First-principles data

crystal; space group; theory; ρ_calc [g/cm^3]
rhombohedral La4C2S; R-3m, no. 166; r2SCAN+rVV10; 5.64
monoclinic AgCrF5; C2/m, no. 12; r2SCAN+U; 4.28